Calculations on Ca2 Nb1 O3 [C2/m, monoclinic] with PBEsol (remark: doubtful: it relaxed to a cell whose proportions differ from the given one's by over 8%) yield a D(E) averaged from about 0.4 eV below to about 0.4 eV above EF of 0.407 states/eV per atom. Calculations on C1 Cd1 Mn1 Ti2 [I4/mmm, tetragonal] (on the lattice of Sc2MnCdC) with PBEsol+SOC yield a D(E) averaged from about 0.4 eV below to about 0.4 eV above EF of 1.096 states/eV per atom, a largest local magnetic moment (spin contribution) of 2.642 μ_B and a largest magnitude of the atomic orbital moment μL of 0.013 μ_B. With r²SCAN+rVV10, we obtain for Br2 Fe2 O4 Sr3 [I4/mmm, tetragonal] (on the lattice of Sr3Fe2O4Cl2) a D(E) averaged from about 0.4 eV below to about 0.4 eV above EF of 0.203 states/eV per atom, a DOS spin polarization near EF of -62.82 % and a largest local magnetic moment (spin contribution) of 3.428 μ_B. Calculations on MoAsP [Pca21] with LDA yield a D(E) averaged from about 0.4 eV below to about 0.4 eV above EF of 0.253 states/eV per atom. With PBEsol, we obtain for B4 Co1 Fe1 Ni6 [Amm2, orthorhombic] a D(E) averaged from about 0.4 eV below to about 0.4 eV above EF of 0.777 states/eV per atom, a DOS spin polarization near EF of -16.65 % and a largest local magnetic moment (spin contribution) of 1.659 μ_B. With rVV10, we obtain for Cu1 Ta1 Te5 [Cmcm, orthorhombic] (remark: doubtful) a D(E) averaged from about 0.4 eV below to about 0.4 eV above EF of 0.438 states/eV per atom. With GFN1-xTB (tight binding), we obtain for CaCdTi4O8 [Amm2] a D(E) averaged from about 0.4 eV below to about 0.4 eV above EF of 1.098 states/eV per atom. With PBEsol, we obtain for MnH2 [I4/mmm] (remark: not the ground state) a D(E) averaged from about 0.4 eV below to about 0.4 eV above EF of 0.700 states/eV per atom, a largest local magnetic moment (spin contribution) of 2.148 μ_B and an orbital magnetic moment of the most magnetic element of 0.016 μ_B.